Calculations on YLuNi8Cd2 (P-4m2) with MACE-MPA-0 (machine-learned potential) yield a mean atomic volume of 14.4 Å³ per atom. With r2SCAN meta-GGA, we obtain for Ta4WMn5 (P4/mmm) a mean atomic volume of 13.9 Å³ per atom.